Simulation summary

formula & symmetry & system & method & result & experiment \\
\hline
Cd3 Hg1 S4 & R3m & under biaxial strain of +2% in the (11$\bar{2}$0) plane & HSE06 hybrid DFT & strong optical absorption onset E$_{onset}$ at 10 μm⁻¹ 2.946 eV; R(589 nm) 19.38 %; real part of the complex refractive index at 589 nm 2.524; Im(ñ) at 589 nm 0.324; real part of the complex refractive index at 193 nm 2.761; Im(ñ) at 193 nm 1.190 & - \\
molybdic oxide-II & - & under biaxial strain of -1% in the (001) plane & rev-vdW-DF2 & strong optical absorption onset E$_{onset}$ at 10 μm⁻¹ 2.959 eV; R(589 nm) 23.73 %; real part of the complex refractive index at 589 nm 2.900; Im(ñ) at 589 nm 0.000; real part of the complex refractive index at 193 nm 1.754; Im(ñ) at 193 nm 1.019 & unstrained MoO3 (Pnma): refractive index 2.3 \\
Ag2HgSnS2Se2 & C2 & - & B3PW91 & strong optical absorption onset E$_{onset}$ at 10 μm⁻¹ 2.141 eV; R(589 nm) 24.69 %; real part of the complex refractive index at 589 nm 2.895; Im(ñ) at 589 nm 0.454; real part of the complex refractive index at 193 nm 2.172; Im(ñ) at 193 nm 1.271 & - \\
B1 Te1 & Fmm2 & - & mTASK & strong optical absorption onset E$_{onset}$ at 10 μm⁻¹ 3.899 eV; R(589 nm) 22.88 %; real part of the complex refractive index at 589 nm 2.834; Im(ñ) at 589 nm 0.000; real part of the complex refractive index at 193 nm 1.958; Im(ñ) at 193 nm 2.538 & - \\
As2 Ba3 O1 Zn1 & P4/mmm & - & r2SCAN meta-GGA & strong optical absorption onset E$_{onset}$ at 10 μm⁻¹ 1.958 eV; R(589 nm) 23.95 %; real part of the complex refractive index at 589 nm 2.800; Im(ñ) at 589 nm 0.534; real part of the complex refractive index at 193 nm 1.460; Im(ñ) at 193 nm 1.669 & - \\
cubic KCdF3 & Pm-3m & on the lattice of RbCdF3 & PBEsol+D3(BJ) & strong optical absorption onset E$_{onset}$ at 10 μm⁻¹ 5.197 eV; R(589 nm) 4.636 %; real part of the complex refractive index at 589 nm 1.549; Im(ñ) at 589 nm 0.000; real part of the complex refractive index at 193 nm 1.695; Im(ñ) at 193 nm 0.504 & unstrained KCdF3 (Pnma): refractive index 1.46 (at 589 nm) \\
Li4 S6 Si1 Sn1 & P1 & [100] axis strained uniaxially by +3% & r2SCAN meta-GGA & strong optical absorption onset E$_{onset}$ at 10 μm⁻¹ 3.110 eV; R(589 nm) 15.87 %; real part of the complex refractive index at 589 nm 2.324; Im(ñ) at 589 nm 0.000; real part of the complex refractive index at 193 nm 2.395; Im(ñ) at 193 nm 1.198 & - \\
Hf1 O8 Sb2 Sr1 & P$\bar{3}$m1 & - & r2SCAN meta-GGA & strong optical absorption onset E$_{onset}$ at 10 μm⁻¹ 3.990 eV; R(589 nm) 9.974 %; real part of the complex refractive index at 589 nm 1.923; Im(ñ) at 589 nm 0.000; real part of the complex refractive index at 193 nm 2.032; Im(ñ) at 193 nm 0.345 & - \\
Rb2KYF6 & Fm-3m & - & r2SCAN meta-GGA & strong optical absorption onset E$_{onset}$ at 10 μm⁻¹ 8.599 eV; R(589 nm) 3.144 %; real part of the complex refractive index at 589 nm 1.431; Im(ñ) at 589 nm 0.000; real part of the complex refractive index at 193 nm 1.543; Im(ñ) at 193 nm 0.000 & - \\
YbFCl & P4/nmm & - & GGA-PBEsol & strong optical absorption onset E$_{onset}$ at 10 μm⁻¹ 7.036 eV; R(589 nm) 9.737 %; real part of the complex refractive index at 589 nm 1.907; Im(ñ) at 589 nm 0.000; real part of the complex refractive index at 193 nm 2.361; Im(ñ) at 193 nm 0.013 & - \\
C$_{6}$H$_{4}$N$_{2}$O$_{4}$ & P2$_{1}$/c & - & vdW-DF2 & strong optical absorption onset E$_{onset}$ at 10 μm⁻¹ 2.425 eV; R(589 nm) 17.68 %; real part of the complex refractive index at 589 nm 2.451; Im(ñ) at 589 nm 0.030; real part of the complex refractive index at 193 nm 0.875; Im(ñ) at 193 nm 0.360 & - \\
MgTiSi2O7 & C2 & - & r2SCAN meta-GGA & strong optical absorption onset E$_{onset}$ at 10 μm⁻¹ 3.921 eV; R(589 nm) 10.52 %; real part of the complex refractive index at 589 nm 1.960; Im(ñ) at 589 nm 0.000; real part of the complex refractive index at 193 nm 2.053; Im(ñ) at 193 nm 0.555 & - \\
CuPN2 & I-42d & -1.2% biaxial strain in the (001) plane & HSE06 hybrid DFT & strong optical absorption onset E$_{onset}$ at 10 μm⁻¹ 4.825 eV; R(589 nm) 14.81 %; real part of the complex refractive index at 589 nm 2.251; Im(ñ) at 589 nm 0.000; real part of the complex refractive index at 193 nm 2.546; Im(ñ) at 193 nm 0.752 & - \\
Bi2 Ca1 Ge1 O6 & R3 & - & QSGW & strong optical absorption onset E$_{onset}$ at 10 μm⁻¹ 5.116 eV; R(589 nm) 14.09 %; real part of the complex refractive index at 589 nm 2.202; Im(ñ) at 589 nm 0.000; real part of the complex refractive index at 193 nm 2.948; Im(ñ) at 193 nm 0.886 & - \\
Mg3 S1 Se2 & Immm & - & r2SCAN meta-GGA & strong optical absorption onset E$_{onset}$ at 10 μm⁻¹ 4.520 eV; R(589 nm) 18.30 %; real part of the complex refractive index at 589 nm 2.495; Im(ñ) at 589 nm 0.000; real part of the complex refractive index at 193 nm 2.756; Im(ñ) at 193 nm 2.598 & - \\
Bi1 Cu2 Sc1 Se4 & Amm2 & - & HSE06 hybrid DFT & strong optical absorption onset E$_{onset}$ at 10 μm⁻¹ 1.942 eV; R(589 nm) 41.80 %; real part of the complex refractive index at 589 nm 4.410; Im(ñ) at 589 nm 1.019; real part of the complex refractive index at 193 nm 1.481; Im(ñ) at 193 nm 2.163 & - \\
Al6 As1 N1 P4 & P3m1 & at 6 gigapascals & HSE06 hybrid DFT & strong optical absorption onset E$_{onset}$ at 10 μm⁻¹ 4.282 eV; R(589 nm) 22.47 %; real part of the complex refractive index at 589 nm 2.802; Im(ñ) at 589 nm 0.036; real part of the complex refractive index at 193 nm 2.574; Im(ñ) at 193 nm 3.156 & - \\
Sr3MoO6 & C2/m & at 20 GPa & mBJ & strong optical absorption onset E$_{onset}$ at 10 μm⁻¹ 3.944 eV; R(589 nm) 13.42 %; real part of the complex refractive index at 589 nm 2.156; Im(ñ) at 589 nm 0.000; real part of the complex refractive index at 193 nm 1.058; Im(ñ) at 193 nm 0.174 & - \\
Hf1 Lu1 N1 O2 & Imma & - & GGA-PBEsol & strong optical absorption onset E$_{onset}$ at 10 μm⁻¹ 2.962 eV; R(589 nm) 22.96 %; real part of the complex refractive index at 589 nm 2.835; Im(ñ) at 589 nm 0.109; real part of the complex refractive index at 193 nm 2.302; Im(ñ) at 193 nm 1.336 & - \\
S3 Se3 Sn1 Zr2 & R3 & - & rev-vdW-DF2 & strong optical absorption onset E$_{onset}$ at 10 μm⁻¹ 1.013 eV; R(589 nm) 38.41 %; real part of the complex refractive index at 589 nm 3.710; Im(ñ) at 589 nm 1.383; real part of the complex refractive index at 193 nm 1.621; Im(ñ) at 193 nm 2.408 & - \\
Sr3PSb & Pmmn & - & HSE06 hybrid DFT & strong optical absorption onset E$_{onset}$ at 10 μm⁻¹ 2.240 eV; R(589 nm) 31.05 %; real part of the complex refractive index at 589 nm 3.500; Im(ñ) at 589 nm 0.234; real part of the complex refractive index at 193 nm 1.419; Im(ñ) at 193 nm 1.723 & - \\
Al1 In4 P4 Sb1 & Imm2 & under biaxial strain of -3% in the (001) plane & r2SCAN meta-GGA & strong optical absorption onset E$_{onset}$ at 10 μm⁻¹ 2.498 eV; R(589 nm) 31.57 %; real part of the complex refractive index at 589 nm 3.545; real part of the complex refractive index at 193 nm 1.217; Im(ñ) at 193 nm 2.536 & - \\
F8 Nb1 Tl1 & Amm2 & - & SCAN & strong optical absorption onset E$_{onset}$ at 10 μm⁻¹ 4.409 eV; R(589 nm) 7.775 %; real part of the complex refractive index at 589 nm 1.773; Im(ñ) at 589 nm 0.000; real part of the complex refractive index at 193 nm 1.935; Im(ñ) at 193 nm 0.606 & - \\
Li4CdN2 & C2/m & +2.4% biaxial strain in the (0001) plane & HSE06 hybrid DFT & strong optical absorption onset E$_{onset}$ at 10 μm⁻¹ 2.878 eV; R(589 nm) 20.77 %; real part of the complex refractive index at 589 nm 2.674; real part of the complex refractive index at 193 nm 1.617; Im(ñ) at 193 nm 1.522 & - \\